First-principles data

Boltzmann equation in r2SCAN predicts that LiMg₂InSb₄ in Pc, no. 7 (temperature: 300) has a r2SCAN BTE lattice thermal conductivity at 300 K, averaged over x, y and z of 1.72 W m-1 K-1, a minimum over directions of the lattice thermal conductivity κl at 300 K from r2SCAN Boltzmann transport of 1.31 W m-1 K-1, a max/min LTC anisotropy at 300 K (DFT-r2SCAN + BTE) of 1.76, an average frequency-normalised phonon linewidth at 300 K (Boltzmann transport, r2SCAN) of 3.05 % and a coherence fraction κC/(κP + κC) at 300 K from r2SCAN BTE calculations of 5.02 %.